Cs3RbCd4O2Se4 (P1) was studied in DFT-PBEsol, where its direction-averaged hole mass m_h (harmonic mean) equals 0.594 m_e and its Cs2Cd2OSe2–Rb2Cd2OSe2 mixing energy (C2/m endmembers as reference) equals 1.572 meV/atom.
a rhombohedral La2YSc(11-20) slab (R3m) (t_film = 7.0 Å) was studied in BLYP, where its DOS near E_F (about ±0.2 eV) equals 1.725 states/eV per atom.